First-principles data

Compound, Space group, System, Method, Remark, Result
organosilicate glass (SiCOH) with CH3/Si = 2/3 (Si₂₇C₁₈O₄₅H₅₄ model), -, "reaction Si-CH3 + H2O → Si-OH + CH4 of one molecule with one Si-CH3 bond, at one 1.84 Å bond picked as typical, with the attacked Si bonded to 3 O and 1 C, and the leaving C to 3 H and 1 Si at angles of 109°, 110° and 113° to the bond", rev-vdW-DF2 on r2SCAN+rVV10 geometries, "barely checked against measurements; the glass is a bond-switching model; probably about 0.2 eV too low, to judge by coupled cluster on molecules", TS energy (relative to the isolated molecule and bare glass) 1.74 eV; barrier to reaction from the molecule's energetically most favourable state beside the bond 2.04 eV
beta-Si₃N₄, -, "Si-site Nb, net spin 2 μB at charge -1 and 1 μB at charge -2", HISS, such values missed their lab check, "optical ionization energy (vertical) for electron detrapping from charge -2 1.97 eV; vertical PL energy, valence band hole captured by the defect at q = -2 4.66 eV"
"barium-doped HfO₂ in the polar Pca2_1 phase, Ba on 3.12% of cation sites with compensating V_O on 1.56% of O sites", -, "(111) film at +1% biaxial strain, one quasi-random Hf31BaO63 cell, uniform polarization reversal with oxygen crossing the cation planes, through Pbcm", r2SCAN+rVV10, -, V/N_cation at the transition state 33.24 Å³; calculated band gap Eg (at the transition state) 4.08 eV
"hydrogenated amorphous carbon (a-C:H, 36 at.% H, C₉₆H₅₄ cell)", -, "one He atom, at one cell's bottleneck, in a ring of 26 C atoms, centred 1.47 Å from the nearest atom of the undisturbed glass, closest contact He to H 1.81 Å", rev-vdW-DF2 on r2SCAN+rVV10 geometries, not checked against measurements; the glass is a bond-switching model, "bottleneck energy of the easiest permeation path through the glass, relative to the permeant in vacuum 0.56 eV; percolation barrier for diffusion through the glass, measured from the deepest site 0.62 eV"
dissociation of adsorbed Al(CH₃) into adsorbed Al and CH₃ on the Ni(111) surface, -, -, harmonic transition-state theory on r2SCAN+rVV10//rev-vdW-DF2, the same calculation in rev-vdW-DF2 missed its lab check on barriers, "log10 of the forward rate constant in s⁻¹ at 200 °C -1.9; log10 of the forward rate constant in s⁻¹ at 300 °C 0.5; log10 of the forward rate constant in s⁻¹ at 400 °C 2.2; common logarithm of the rate constant of the back reaction in s⁻¹ per site, at 300 °C and unit coverages 6.7"
Al₈Mo₃, "C2/m, monoclinic", "Mo on the Al site, the 4i Al site whose nearest neighbor is Al at 2.65 Å, cell with β = 101°", r2SCAN, -, point-defect relaxation volume from a 220-site supercell calculation 3.9 Å³; nearest defect atom–Mo distance 2.59 Å; distance of the Mo defect atom from the centre of its site 0.12 Å
single Au atom on free-standing 1L 1H-MoS₂ with one S vacancy in the upper face at ε = +6% (biaxial tension), -, -, HSE06+rVV10 on r2SCAN+rVV10 geometries, the same calculation in r2SCAN+rVV10 missed its lab check, "E_ads at the most favorable site, referenced to the isolated atom, positive for binding 3.57 eV; energy at the most stable site relative to an adatom on the pristine sheet -2.47 eV"
amorphous WO3 with 4.1 OH per nm² (a model of tungsten's native oxide), -, "reaction AcOH → OAc* + H* (by O-H scission; AcOH = acetic acid), 1.46 nm² cell, gas at 10 Pa", transition-state theory on HSE06-D3(BJ)//r2SCAN+rVV10, r2SCAN+rVV10 missed its lab check on sticking probabilities; a higher saddle may lie on the way; an unconfirmed saddle; one patch of a glass that a learned potential made; with estimated vibrations, log10 of the rate constant from the adsorbed state in s⁻¹ at 250 °C 5.8
gas-phase dissociative electron attachment e⁻ + WCpH2 → WH2⁻ + Cp, -, -, B2GP-PLYP-D3(BJ)//ωB97X-D3(BJ), not checked against measurements; a ground state's spin is unsure, 0 K thermochemical threshold energy 3.84 eV
amorphous-state ZrF₄, -, "reaction Zr(CH3)* + F* + Al(CH3)3(g) → Zr(CH3)2* + AlF(CH3)2(g) at a top Zr atom (originally bonded to 6 F), 1.39 nm² cell", RPBE//r2SCAN+rVV10, not checked against measurements; one site of one small amorphous model, ΔE_rxn for the ligand-uptake step 0.38 eV
Ga DB backed by three N atoms near the interface of Si₃N₄ with the polar faces of Al₀.₂₅Ga₀.₇₅N, -, "0.6 Å into the Al0.25Ga0.75N from interface 1, the metal face, (0001), of Al0.25Ga0.75N against Si3N4, total charge 0, reaction: among the atoms of Ga• + HF, a step that breaks Al-H and N-H and forms H-H", r2SCAN+rVV10, "one path at one site in one model; a more direct path may be much lower; a carrier stays in the bands, so the reacting atoms have another charge; not checked against measurements", forward activation energy 0.94 eV; reverse reaction barrier 0.05 eV
adsorbate-free Mo(110), -, "intact adsorbed NEt3, coverage 0.89 per nm²", r2SCAN on r2SCAN+rVV10 geometries, -, work function with the adsorbate present 3.27 eV
[BiF₂(H₂O)₅]⁺ in aqueous solution, -, "pentagonal bipyramidal, singlet", B3LYP-D4/C-PCM with 12 explicit outer waters, -, av. Bi–F bond distance 2.200 Å; average bismuth–water bond length 2.596 Å; count of donated hydrogen bonds to outer-sphere water 10; number of hydrogen bonds accepted from outer-sphere water molecules 6
AlN, -, "Ni interstitial, neutral, averaged over directions", r2SCAN + T-matrix and Boltzmann transport, this method missed its lab check, "threshold defect concentration (10% decrease in lattice thermal conductivity κ_lat, 300 K) 4.2e+18 cm⁻³; threshold defect concentration (50% decrease in lattice thermal conductivity κ_lat, 300 K) 7.1e+19 cm⁻³"
amorphous In-Ga-Zn oxide (In:Ga:Zn = 2:2:1), -, "In atom (neighbours O at 2.07, 2.11, 2.11, 2.22 and 2.22 Å; nearest metal Ga at 3.27 Å; 2.59 Å from the defect) at interstitial H (charge +1; as a hydroxyl; nearest metals In at 2.6 Å, In at 2.8 Å, In at 2.9 Å, In at 3.0 Å and Ga at 3.1 Å)", r2SCAN ΔSCF, "not checked against measurements; a learned potential made the glass; without the cell's charged background, about 0.2 eV higher per unit of positive charge", ΔBE(In 3d) relative to the In mean in the defect-free film 0.43 eV
gaseous ZnMe(SiH3), -, name: methyl(silyl)zinc, ωB97X-D3(BJ), -, Hirshfeld charge q(Zn) 0.42 e; q_Hirshfeld(CH₃) -0.24 e; Hirshfeld group charge q(silyl) -0.18 e
SiIOH(a) → SiOH(a) + I(a) on the Si-terminated (110) face of Mo₃Si, -, -, harmonic transition-state theory on r2SCAN+rVV10//rev-vdW-DF2, the same calculation in rev-vdW-DF2 missed its lab check on barriers, "log10 of the forward rate constant in s⁻¹ at 200 °C 11.2; log10 of the forward rate constant in s⁻¹ at 300 °C 11.5; log10 of the forward rate constant in s⁻¹ at 400 °C 11.7; common logarithm of the rate constant of the back reaction in s⁻¹ per site, at 300 °C and unit coverages 10.2"
non-crystalline Ga-Zn oxide of metal composition Ga:Zn = 5:1, -, "Ga atom (bonded to 4 O; 3.51 Å from the defect) at an O vacancy holding one H (charge +1; as H on metal; the missing O was bonded to 2 Ga and 2 Zn; nearest metals Ga at 1.9 Å, Zn at 2.0 Å, Zn at 2.3 Å, Ga at 2.4 Å and Ga at 3.2 Å)", LAK on r2SCAN geometries, such values missed their lab check; a learned potential made the glass, ⁷¹Ga C_Q 15.1 MHz
POF₃* dissociation to PF₂O* + F* at the (111) surface of iridium, -, -, rev-vdW-DF2, this method missed its lab check, forward activation barrier from the adsorbed reactant 0.37 eV; transition-state energy relative to the gas-phase reactant -0.05 eV
dissociation of adsorbed SiHF into adsorbed SiF and H on Si/Ti-terminated C54 TiSi₂(131) (a < b < c setting), -, -, rev-vdW-DF2, -, "breaking Si-H bond distance at the TS 2.17 Å; rigid-slab imaginary frequency at the first-order saddle point, given as a positive number 610 cm⁻¹; net QTAIM charge on the adsorbate in the transition state -0.67 e; ZPVE correction to the forward barrier height -0.08 eV"
Zr₅ZnSn₃, "P6₃/mcm, hexagonal", r2SCAN structure, r2SCAN+SOC + Boltzmann transport with a constant mean free path, the same calculation in r2SCAN missed its lab check; so anisotropic that a polycrystal's value can lie far from the mean, Hall carrier density at 295 K from the absolute value of the average Hall coefficient 3.20 ×10²² cm⁻³; Hall mobility per nm of mean free path at 295 K 0.893 cm² V⁻¹ s⁻¹
"initially bare Pt(111), after adsorbing 11.2 I per nm²", -, 0.80 nm² cell, r2SCAN+rVV10, "a rebuilt layer, which a real surface needn't reach; from a provisional projection; r2SCAN+rVV10's magnetism here may be an artefact", "average per-bond I–Pt ICOHP of introduced iodine (coordinated by 2 Pt, at least one exceeding its height by more than 0.6 Å) -2.16 eV; mean I–Pt bond index ICOBI for added I located more than 0.6 Å below the topmost of its 2 bonded Pt 0.39"
InAl7N8, Cm, "interstitial Ar, an ordered alloy", r2SCAN with HSE06 band edges, the carriers may be the host's own; a lower state may be missing, highest stable defect charge state 2 e; lower limit of the stable charge states 0.00 e
the gas-phase dissociation WF2Cl4⁻ → WF2Cl3 + Cl⁻, -, -, ωB97M-V//ωB97X-D3(BJ), not checked against measurements; far from the other functionals, dissociation energy D_0 3.04 eV